Calculated properties

a-SiO2 with 2.1 OSi(CH3)3 and 2.1 OH per nm², recoil ejection of OH from the surface, kick along the outward normal to the group OH as a whole, which has 1 O-Si bond to the surface and whose O lies 4.09 Å below the highest atom, 1.45 nm² cell at 0 K, one trajectory after a recoil of 8.33 eV by r²SCAN molecular dynamics (remark: may be off, as the trajectory didn't conserve energy well; a learned potential made the glass) -> outward normal displacement Δz of OH at 200.13 fs 3.51 Å, outward normal displacement Δz of OH at 288.63 fs 4.00 Å, outward normal displacement Δz of OH at 366.63 fs 4.50 Å, outward normal displacement Δz of OH at 428.13 fs 5.00 Å, outward normal displacement Δz of OH at 486.63 fs 5.51 Å, outward normal displacement Δz of OH at 557.13 fs 6.00 Å